First-principles data

Formula; System; Theory; Minimum Cu-Ir distance [Å]; net atomic charge of the Cu solute from Bader analysis [e]; Expansion normal to the boundary relative to the clean boundary [Å]
Cu at the symmetric Σ9 (221)[1-10] tilt GB in Ir (fcc); substituting for Ir, 1.13 solute atoms per nm²; r2SCAN meta-GGA; 2.53; 0.37; -0.01